HSE06 (partly with r2SCAN force constants) + T-matrix and Boltzmann transport run on 4H-SiC, vacant Si lattice site, 4H, hexagonal silicon site, +2 charge state, defect density 1e20 cm⁻³, electron-phonon scattering neglected, isotropic average (remark: the same calculation in r2SCAN missed its lab check on dopants that give free carriers; the defect's scattering is probably a little low; the change in the bonds probably reaches beyond the atoms calculated; from a small supercell, whose images affect the defect strongly; a lower structure may have been missed; this charge state may not be the stable one) finished: κ_L (300 K, boundary MFP 20 nm) = 21.2 W/m·K, κ_L (300 K, boundary MFP 100 nm) = 38.3 W/m·K, κ_L (300 K, boundary MFP 1000 nm) = 61.9 W/m·K
PBEsol (partly with r2SCAN force constants) + T-matrix and Boltzmann transport run on bixbyite In2O3, Au_In, S6 site of the In sublattice, net charge +2, 1x10^20 defects per cm^3, ignoring scattering by free electrons and holes (remark: the same calculation in r2SCAN missed its lab check on dopants that give free carriers; the defect's scattering is probably a little low) finished: κ_lat at room temperature with the defect modeled as a pure force-constant perturbation = 11.8 W/m·K
r2SCAN + T-matrix and Boltzmann transport run on C (space group Fd-3m), W on C's site, neutral, 2 unpaired electrons, 1e20 defects/cm³ (remark: this method missed its lab check; leaves out scattering by the defect's spin or reorientation) finished: lattice thermal conductivity at room temperature with defect scattering from the mass difference only = 494 W/m·K, κ_lat at room temperature with the defect modeled as a pure force-constant perturbation = 699 W/m·K
PBEsol (partly with r2SCAN force constants) + T-matrix and Boltzmann transport run on AlAs, Si_Al, +1 charge state, excluding phonon scattering by free carriers (remark: the same calculation in r2SCAN missed its lab check on dopants that give free carriers; the defect's scattering is probably a little low) finished: κ_L at room temperature with 1 × 10¹⁷ defects/cm³ = 70.5 W/m·K, κ_L at room temperature with 1 × 10¹⁸ defects/cm³ = 70.3 W/m·K, κ_ph (T = 300 K, n_def = 1 × 10¹⁹ cm⁻³) = 68.6 W/m·K, κ_L at room temperature with 1 × 10²⁰ defects/cm³ = 57.2 W/m·K, lattice thermal conductivity at room temperature for a defect concentration of 1 × 10²¹ cm⁻³ = 32.5 W/m·K
HSE06 (partly with r2SCAN force constants) + T-matrix and Boltzmann transport run on InN, vacant In lattice site, defects of charge -3, no scattering by free electrons or holes, mean over crystal directions (remark: the same calculation in r2SCAN missed its lab check on dopants that give free carriers; the defect's scattering is probably a little low; a lower structure may have been missed; this charge state may not be the stable one) finished: κ_L at room temperature with 1 × 10¹⁷ defects/cm³ = 131 W/m·K, κ_L at room temperature with 1 × 10¹⁸ defects/cm³ = 125 W/m·K, κ_ph (T = 300 K, n_def = 1 × 10¹⁹ cm⁻³) = 91.0 W/m·K, κ_L at room temperature with 1 × 10²⁰ defects/cm³ = 36.6 W/m·K
PBEsol (partly with r2SCAN force constants) + T-matrix and Boltzmann transport run on wurtzite GaN (space group P63mc), interstitial B, charge +3, no free-carrier scattering, averaged over directions (remark: the same calculation in r2SCAN missed its lab check on dopants that give free carriers; the defect's scattering is probably a little low; rough, as it's largely extrapolated to long waves; from a small supercell, whose images affect the defect strongly; rough, as an atom is too loosely held to be harmonic; the force constants are rough) finished: lattice thermal conductivity at room temperature for a defect concentration of 1 × 10²¹ cm⁻³ = 11.0 W/m·K
HSE06 (partly with r2SCAN force constants) + T-matrix and Boltzmann transport run on diamond cubic Si (space group Fd-3m), Tl on Si's site, charge -1, no free-carrier scattering, 1e20 defects/cm³ (remark: the same calculation in r2SCAN missed its lab check on dopants that give free carriers) finished: κ_L (300 K, boundary MFP 20 nm) = 13.6 W/m·K, κ_L (300 K, boundary MFP 100 nm) = 26.4 W/m·K, κ_L (300 K, boundary MFP 1000 nm) = 38.5 W/m·K
PBEsol (partly with r2SCAN force constants) + T-matrix and Boltzmann transport run on α-Al2O3, Se_O, defect charge q = 0, n_def = 1 × 10^20 cm^-3, orientation-averaged (remark: the same calculation in r2SCAN missed its lab check) finished: lattice thermal conductivity at room temperature with defect scattering from the mass difference only = 30.1 W/m·K, κ_lat at room temperature with the defect modeled as a pure force-constant perturbation = 29.2 W/m·K
HSE06 (partly with r2SCAN force constants) + T-matrix and Boltzmann transport run on beta-Ga2O3, vacant Ga lattice site, Ga_oct site, q = -3, 1×10²⁰ defects cm⁻³, without phonon-electron scattering, cell with b < c < a (remark: the same calculation in r2SCAN missed its lab check on dopants that give free carriers; the defect's scattering is probably a little low; a lower structure may have been missed; this charge state may not be the stable one) finished: lattice thermal conductivity along the a axis at room temperature = 9.57 W/m·K, phonon thermal conductivity in the b direction at room temperature = 14.4 W/m·K, lattice contribution to the thermal conductivity normal to both the a and b axes at room temperature = 13.2 W/m·K
r2SCAN + T-matrix and Boltzmann transport run on β-Si3N4 (space group P63/m), Na on Si's site, charge -3, no free-carrier scattering, 1e20 defects/cm³, averaged over directions (remark: this method missed its lab check on dopants that give free carriers; the defect's scattering is probably a little low; this method makes the pure crystal's conductivity far too high) finished: κ_L (300 K, boundary MFP 20 nm) = 15.1 W/m·K, κ_L (300 K, boundary MFP 100 nm) = 25.2 W/m·K, κ_L (300 K, boundary MFP 1000 nm) = 39.5 W/m·K
PBEsol (partly with r2SCAN force constants) + T-matrix and Boltzmann transport run on GaAs, Se_As, q = +1, defect density 1×10²⁰ cm⁻³, without phonon-carrier scattering (remark: the same calculation in r2SCAN missed its lab check on dopants that give free carriers) finished: lattice thermal conductivity at room temperature with defect scattering from the mass difference only = 35.9 W/m·K
HSE06 (partly with r2SCAN force constants) + T-matrix and Boltzmann transport run on monoclinic ZrO2 (space group P21/c), As_Zr, defects of charge -1 at 1×10²⁰ cm⁻³, no scattering by free electrons or holes, mean over crystal directions (remark: the same calculation in r2SCAN missed its lab check on dopants that give free carriers; the defect's scattering is probably a little low; the host's anharmonic force constants fit less well than usual) finished: κ_L (300 K, boundary MFP 20 nm) = 4.72 W/m·K, κ_L (300 K, boundary MFP 100 nm) = 6.93 W/m·K, κ_L (300 K, boundary MFP 1000 nm) = 9.25 W/m·K